Simulation summary

| Formula | Case | Theory | Remark | Result |
|---|---|---|---|---|
| reaction MoO2(acac)2* → MoO2(acac)* + acac* on Mo(110) precovered with 4.6 NH per nm² | 1.75 nm² cell, acac: acetylacetonate | harmonic transition-state theory on RPBE//rev-vdW-DF2 | only an estimate, as no saddle converged; may be too fast, as any rise to the separated fragments isn't counted | decadic logarithm of the forward rate coefficient in s⁻¹ at 200 °C -0.1; decadic logarithm of the forward rate coefficient in s⁻¹ at 300 °C 2.4; decadic logarithm of the forward rate coefficient in s⁻¹ at 400 °C 4.1; common logarithm of the reaction probability per surface collision from the gas phase at 300 °C, layer blocking not included -2.8 |
| the reaction H2* → 2 H* on Ru(0001) precovered with 6.9 Cl per nm² | 1.02 nm² cell | harmonic transition-state theory on RPBE//rev-vdW-DF2 | - | decadic logarithm of the forward rate coefficient in s⁻¹ at 200 °C 5.9; decadic logarithm of the forward rate coefficient in s⁻¹ at 300 °C 6.6; decadic logarithm of the forward rate coefficient in s⁻¹ at 400 °C 7.0; log10 of the backward rate constant in site⁻¹ s⁻¹ at 300 °C and unit coverages 8.5 |
| cleavage of AlH3* into AlH2* and H* on the Al/Cu-terminated (101) surface of θ-phase CuAl2 | - | harmonic transition-state theory on r2SCAN+rVV10//rev-vdW-DF2 | the same calculation in rev-vdW-DF2 missed its lab check on barriers | decadic logarithm of the forward rate coefficient in s⁻¹ at 200 °C 11.8; decadic logarithm of the forward rate coefficient in s⁻¹ at 300 °C 12.0; decadic logarithm of the forward rate coefficient in s⁻¹ at 400 °C 12.1; log10 of the backward rate constant in site⁻¹ s⁻¹ at 300 °C and unit coverages 9.2; log10 of the reactive sticking coefficient at 300 °C 0.0 |
| the reaction SiF2CH3* → CH3* + SiF2* on Si/Ti-terminated C54-TiSi2(131) (axes a < b < c) | - | harmonic transition-state theory on r2SCAN+rVV10//rev-vdW-DF2 | the same calculation in rev-vdW-DF2 missed its lab check on barriers | decadic logarithm of the forward rate coefficient in s⁻¹ at 200 °C 5.6; decadic logarithm of the forward rate coefficient in s⁻¹ at 300 °C 7.0; decadic logarithm of the forward rate coefficient in s⁻¹ at 400 °C 7.9; log10 of the backward rate constant in site⁻¹ s⁻¹ at 300 °C and unit coverages 8.8 |
| the reaction Mo(CH3C(CH2)(CH3)N)((CH3)3CN)* → Mo((CH3)3CN)* + CH3C(CH2)(CH3)N* on Mo/Si-terminated tetragonal MoSi2(110) | - | harmonic transition-state theory on optB88-vdW//rev-vdW-DF2 | the same calculation in rev-vdW-DF2 missed its lab check on barriers | decadic logarithm of the forward rate coefficient in s⁻¹ at 200 °C -2.9; decadic logarithm of the forward rate coefficient in s⁻¹ at 300 °C -0.1; decadic logarithm of the forward rate coefficient in s⁻¹ at 400 °C 1.9; log10 of the backward rate constant in site⁻¹ s⁻¹ at 300 °C and unit coverages 6.0 |
| reaction Rh(EtCp)(chd)* + H* → Rh(chd)* + EtCpH* on Rh(211) | EtCpH: 1-ethylcyclopentadiene, chd: 1,3-cyclohexadiene | harmonic transition-state theory on rev-vdW-DF2 | this method missed its lab check on barriers; an adsorbate's ring lies on the surface, and has nearly left its metal; the path may rise further; only an estimate, as no saddle converged | log10 of the site-normalized forward rate constant in s⁻¹ at unit coverages, 200 °C -17.3; log10 of the site-normalized forward rate constant in s⁻¹ at unit coverages, 300 °C -11.9; log10 of the site-normalized forward rate constant in s⁻¹ at unit coverages, 400 °C -8.1 |
| AlH(CH3)F(ads) → AlHF(ads) + CH3(ads) on mixed-terminated (Al/Ru) RuAl(110) | - | harmonic transition-state theory on RPBE//rev-vdW-DF2 | only an estimate, as no saddle converged | decadic logarithm of the forward rate coefficient in s⁻¹ at 200 °C 10.7; decadic logarithm of the forward rate coefficient in s⁻¹ at 300 °C 11.0; decadic logarithm of the forward rate coefficient in s⁻¹ at 400 °C 11.2; log10 of the backward rate constant in site⁻¹ s⁻¹ at 300 °C and unit coverages 10.7; log10 of the reactive sticking coefficient at 300 °C 0.0 |
| breakdown of CCH2CCHCHCC already adsorbed on iridium (100) into CCHCHCC* and CH2C* | - | harmonic transition-state theory on r2SCAN+rVV10//rev-vdW-DF2 | the same calculation in rev-vdW-DF2 missed its lab check on barriers; the barrier may be too low, as DFT didn't follow the whole path | decadic logarithm of the forward rate coefficient in s⁻¹ at 200 °C 1.4; decadic logarithm of the forward rate coefficient in s⁻¹ at 300 °C 3.6; decadic logarithm of the forward rate coefficient in s⁻¹ at 400 °C 5.2; log10 of the backward rate constant in site⁻¹ s⁻¹ at 300 °C and unit coverages 3.9 |